Simulation summary

We ran GW (G0W0 from PBEsol) on GaAlN2 (R3m) and found that its computed band gap is 4.10 eV.